Calculated properties

Ni2 Y2 Zr3 (C2/m) by r2SCAN => interband imaginary permittivity ε″ at 3 eV 13, interband imaginary permittivity ε″ at 5 eV 6.7
Sc2NiSi2 (P4/mbm) by r2SCAN => interband imaginary permittivity ε″ at 3 eV 14, interband imaginary permittivity ε″ at 5 eV 9.8
Ag1 In3 Rh2 Y3 (P6̄2m) by r2SCAN => interband imaginary permittivity ε″ at 0.5 eV 41, interband imaginary permittivity ε″ at 0.75 eV 33, interband imaginary permittivity ε″ at 1 eV 33, interband imaginary permittivity ε″ at 1.25 eV 28, interband imaginary permittivity ε″ at 1.5 eV 24, interband imaginary permittivity ε″ at 2 eV 18
Mg4NiCu3 (P4/mmm) by r2SCAN => interband imaginary permittivity ε″ at 0.5 eV 54, interband imaginary permittivity ε″ at 0.75 eV 30, interband imaginary permittivity ε″ at 1 eV 11, interband imaginary permittivity ε″ at 1.25 eV 11, interband imaginary permittivity ε″ at 1.5 eV 15, interband imaginary permittivity ε″ at 2 eV 21
Bi2 Tl1 (P6/mmm) by r2SCAN+rVV10 => interband imaginary permittivity ε″ at 3 eV 16, interband imaginary permittivity ε″ at 5 eV 4.5
B4 Ni2 Ta1 (Immm) by r2SCAN => interband imaginary permittivity ε″ at 0.5 eV 27, interband imaginary permittivity ε″ at 0.75 eV 22, interband imaginary permittivity ε″ at 1 eV 22, interband imaginary permittivity ε″ at 1.25 eV 23, interband imaginary permittivity ε″ at 1.5 eV 25, interband imaginary permittivity ε″ at 2 eV 21
Au4 Cu4 Pd5 (I4/m) by r2SCAN => interband imaginary permittivity ε″ at 3 eV 10, interband imaginary permittivity ε″ at 5 eV 5.3
Fe2 Ni1 (Immm) by r2SCAN => interband imaginary permittivity ε″ at 0.5 eV 30, interband imaginary permittivity ε″ at 0.75 eV 22, interband imaginary permittivity ε″ at 1 eV 27, interband imaginary permittivity ε″ at 1.25 eV 20, interband imaginary permittivity ε″ at 1.5 eV 16, interband imaginary permittivity ε″ at 2 eV 22
S1 Sn4 Te3 (R3̄m) by r2SCAN+rVV10 => interband imaginary permittivity ε″ at 3 eV 17, interband imaginary permittivity ε″ at 5 eV 2.9
B2 Fe1 Nb2 (Cmmm) by r2SCAN => interband imaginary permittivity ε″ at 0.5 eV 57, interband imaginary permittivity ε″ at 0.75 eV 46, interband imaginary permittivity ε″ at 1 eV 34, interband imaginary permittivity ε″ at 1.25 eV 27, interband imaginary permittivity ε″ at 1.5 eV 24, interband imaginary permittivity ε″ at 2 eV 22
BaCa2MgPt (P4/mmm) by r2SCAN => interband imaginary permittivity ε″ at 3 eV 5.8, interband imaginary permittivity ε″ at 5 eV 3.5
Au4 Ga1 Mg5 (P4/mmm) by r2SCAN => interband imaginary permittivity ε″ at 3 eV 3.4, interband imaginary permittivity ε″ at 5 eV 2.6